Computed values

compound  case  theory  remark  result
amorphous TiO<sub>2</sub> surface with an OH density of 4.1 nm⁻²  reaction pyridine → C5H5N(H)* (in which the surface's O-H bond parts, with what it took from the surface in brackets), lateral cell area: 1.46 nm²  optB88-vdW//r2SCAN+rVV10  not checked against measurements; one patch of a glass that a learned potential made  reaction energy from the separated reactants to the adsorbed products -1.61 eV
8-layer 3R-MoSe<sub>2</sub> (AbA BcB CaC AbA BcB CaC AbA BcB)  stacking sequence read from the bottom up, capital letters denote anions  HSE06 on r2SCAN+rVV10 geometries  not checked against measurements  projected weight of the highest-energy valence band state on layer 6 from the bottom 30 %; projected weight of the highest-energy valence band state on layer 7 from the bottom 44 %; projected weight of the highest-energy valence band state on layer 8 from the bottom 15 %; CB edge position (0.56 of the way from the zone centre to K) vs. top vacuum level -4.170 eV; projected weight of the lowest-energy conduction band state on layer 1 from the bottom 22 %; projected weight of the lowest-energy conduction band state on layer 2 from the bottom 38 %
amorphous SiO<sub>2</sub> surface with an OH density of 4.1 nm⁻²  dimethylbis(methylcyclopentadienyl)hafnium adsorbed on a full inhibitor layer of bis(dimethylamino)dimethylsilane (bound by SiMe2(NMe2)2 + H* → SiC4H12N* + C2H7N; 2.1 per nm²), less one molecule per cell,, lateral cell area: 1.45 nm²  rev-vdW-DF2//r2SCAN+rVV10  not checked against measurements; one patch of a glass that a learned potential made; the reference layer relaxed to a lower form; the slab has a lower form  molecular ΔE<sub>ads</sub> (negative for binding) -0.80 eV
β-Si<sub>3</sub>N<sub>4</sub>  As<sub>N</sub>, charge +1, spin 1/2, on the N site with 3 Si at a mean 1.73 Å, about C3h symmetry, nucleus: Si with 4 N at 1.73 to 1.77 Å, 3.38 Å from the atom with the most spin, mean of 6 alike  r2SCAN on HSE06 geometries  this charge is never the stable one  net spin within the atom's Voronoi cell 0.001 electrons
gas-phase dissociation TaCl2(OMe) → TaCl2 + OCH3  -  PBE0-D3(BJ)//ωB97X-D3(BJ)  not checked against measurements; a ground state's spin is unsure  energy required to break the bond at T = 0 K 4.82 eV
a free-standing (001) film of 6 cation layers cut from polar orthorhombic (Pca21) ZrO2  polar axis c, with 2 × (O replaced by NH) on each face per 27 Å² cell, faces named by its polarization as cut  r2SCAN+rVV10  not checked against measurements; the film left that phase as it relaxed, and what it became depends on the search  average M–N_4c bond length on the positive polar face 2.20 angstrom; average Bader charge of 4-fold coordinated N on the positive polar surface -1.69 e; mean bond length ⟨d⟩ between NH<sub>2</sub> and its 2 cation neighbours on the face with positive bound charge 2.36 angstrom; mean q<sub>Bader</sub> of NH<sub>2</sub> bound to 2 cations (P+ surface) -0.68 e; average M–O_2c bond length on the positive polar face 2.03 angstrom; average Bader charge of 2-fold coordinated O on the positive polar surface -1.29 e
4H-SiC (P63mc) with Ga on 1.56% of the Si sites (7.6×10²⁰ cm⁻³)  periodic array of neutral dopants, site beside 4 C (hexagonal), at the undoped r2SCAN lattice, site symmetry 3m, no spin-orbit coupling  r²SCAN  not checked against measurements; another form is close in energy, and other methods may prefer it  host-core-aligned shift of the valence band maximum (VBM) with doping 0.097 eV; unfolded spectral weight of the valence band maximum 85 %; Ga character at the top of the valence band 3.6 %; conduction-band shift ΔE<sub>c</sub> relative to the undoped crystal, aligned at the host cores 0.056 eV; spectral weight retained by the conduction band edge 99 %; gallium character of the conduction band edge 0.5 %
substitutional Cu at the Ni site 0.1 Å below the Ni/Si-terminated NiSi(010) surface  crystal axes b, a, c in order of increasing length  r2SCAN+rVV10 on rescaled rev-vdW-DF2 geometries  the same calculation in rev-vdW-DF2 missed its lab check on pure metals  Cu-for-Ni substitutional energy E<sub>subst</sub> (reference states: pure solid Cu, pure ferromagnetic solid Ni) 0.58 eV; segregation energy relative to the equivalent site 5.0 Å below the surface (negative if this site is favored) -0.73 eV
Si(OH)F<sub>2</sub>-OSiH<sub>3</sub> + 2 HF reaction (aqueous, Si-O cleavage, SiO<sub>2</sub> cluster model)  3 more waters included explicitly, 1 mol dm⁻³ etchant with its components already associated, proceeds associatively  DLPNO-CCSD(T)/CBS//B3LYP-D4 plus ωB97M-V/SMD solvation  this method missed its lab check; the change with temperature is unreliable  log10 of the Eyring rate constant per bond (s⁻¹) at 80 °C and 1 M preassociated etchant 4.3
Si(100)-(2×1), with one Cl on each dimer atom  etch step (*Si)2(*SiCl)Si• + CH3F(g) → (*Si)2(*SiCl)SiF + CH3(g) (the dangling bond taking F from CH3F), 1.18 nm² cell  r2SCAN+rVV10  this method missed its lab check on barriers; semilocal DFT tends to lower or remove radicals' barriers  barrier height ΔE‡ above the adsorbed pre-reaction complex 0.51 eV; transition-state energy relative to the separated reactants 0.31 eV; reverse barrier from the adsorbed products 1.39 eV; overall barrier height (greatest energy of any state above any preceding one, desorption steps included) 0.51 eV
the Cu vacancy on Al-terminated θ-CuAl2(001)  ideal cut, lowest-energy termination  RPBE + transition-state theory with r2SCAN vibrations  the same calculation in r2SCAN missed its lab check on pure metals' adatoms; its lowest form is Al vacancy plus Al on Cu's site  lg D<sub>defect</sub> (D in cm²/s, 300 °C) -7.1; base-10 logarithm of the surface mass-transport coefficient δD in cm³ s⁻¹ at 100 °C, stoichiometric material -26.4; base-10 logarithm of the surface mass-transport coefficient δD in cm³ s⁻¹ at 300 °C, stoichiometric material -20.1; base-10 logarithm of the surface mass-transport coefficient δD in cm³ s⁻¹ at 400 °C, stoichiometric material -18.3
O vacancy in the near-interface region of SiO<sub>2</sub> on strained Si<sub>0.75</sub>Ge<sub>0.25</sub>(110) (matched to Si)  2-coordinated site (all Si) in amorphous SiO<sub>2</sub>, 3.4 Å away from interface 2  HSE06  one site in one model  net spin moment, q = 0 0.00 Bohr magnetons; minimum Si–Si distance across the vacancy (q = 0) 2.41 angstrom
one Mg atom on free-standing monolayer h-BN with a 21.8° tilt boundary of pentagons and heptagons, with N-N bonds  -  rev-vdW-DF2 on r2SCAN+rVV10 geometries  the same calculation in r2SCAN+rVV10 missed its lab check; the highest hop lies on one face, not in the crossing  saddle-point energy for permeation relative to the free atom 1.62 eV; energy difference between the penetration transition state and an adatom on the pristine sheet, positive if the transition state is higher 1.77 eV
the aqueous conversion of [Hf(O2)(OH)3(H2O)2]⁻ (distorted pentagonal bipyramidal, singlet, ligand bound by 2 O) to [Hf(O2)(OH)3(H2O)]⁻ (trigonal prismatic, singlet, ligand bound by 2 O)  balanced by liquid water; ligand, in any protonation state: peroxide  r2SCAN-D4/SMD//B3LYP-D4 with no outer waters  not checked against measurements  standard ΔG at 25 °C 5.0 kJ mol⁻¹
gas-phase dissociation Al(iPr)Cl⁺ → AlCl⁺ + iPr  -  ωB97M-V//ωB97X-D3(BJ)  not checked against measurements  dissociation energy at 0 K 3.53 eV
defect-pyrochlore PbHfO3  stress-free, space group Ima2  HSE06 on r2SCAN+rVV10 geometries  not checked against measurements; the defect-pyrochlore cell's phonons weren't tested  calculated bandgap 3.2 eV